formula & case & theory & remark & min. N-Si bond distance [Å] & max. N-Si bond distance [Å] & interatomic distance of the N-As bond (substrate to adsorbate) [Å] \\
\hline
bare (0001)-oriented β-Si₃N₄ surface & surface N atom (bonded to 2 Si, and to As of the adsorbate; 0.3 Å below the adsorbate-free surface's top heavy atom) beside reacted AsH3 (split into AsH (on N and Si), H (on Si) and H (on N)), surface coverage 0.67 nm⁻² & r²SCAN+rVV10 & the surface is metastable, as it has a lower form; other products may be lower & 1.70 & 1.71 & 2.00 \\